Calculated properties

r²SCAN+rVV10 with HSE06 band edges predicts that Sb(0001) on LiNbO3(11−20) (lithium niobate structure) has a ΦBn of 1.25 eV.